Simulation summary

r²SCAN+rVV10 gives the reaction La-O + H2 → La-H + H-O of one molecule with one La-O bond in amorphous La2O3 network (at one 2.39 Å bond picked for a low transition state and for a low product, with the attacked La bonded to 6 O, and the leaving O to 3 La at angles of 105° and 106° to the bond, at the transition state) (remark: a learned potential made the glass; the attacked bond doesn't fully break) a partial charge of the attacked lanthanum from Bader analysis of 2.09 e, a Bader charge q(O) of the leaving atom of -1.32 e, a q_Bader(attacking H of the molecule) of -0.41 e and a QTAIM charge of the transferred H atom of 0.30 e.
r²SCAN+rVV10 predicts that the reaction La-O + NH3 → La-NH2 + H-O of one molecule with one La-O bond in amorphous La2Hf2O7 network (at one 2.43 Å bond picked for a low transition state, with the attacked La bonded to 5 O, and the leaving O to 1 Hf and 2 La at angles of 118° and 129° to the bond, at the transition state) (remark: a learned potential made the glass; other bonds change too; the attacked bond doesn't fully break) has a partial charge of the attacked lanthanum from Bader analysis of 2.13 e, a Bader charge q(O) of the leaving atom of -1.33 e, a Bader charge of the nitrogen from the molecule of -1.39 e and a QTAIM charge of the transferred H atom of 0.55 e.
r²SCAN+rVV10 gives the reaction La-O + CH3OH → La-OCH3 + H-O of one molecule with one La-O bond in amorphous LaAlO3 (at one 2.64 Å bond picked as typical, with the attacked La bonded to 7 O, and the leaving O to 2 Al and 1 La at angles of 92° and 113° to the bond, with the molecule beside it, before it reacts) (remark: a learned potential made the glass; other bonds change too) a partial charge of the attacked lanthanum from Bader analysis of 2.13 e, a Bader charge q(O) of the leaving atom of -1.62 e, a Bader charge of the oxygen from the molecule of -1.23 e and a QTAIM charge of the transferred H atom of 0.64 e.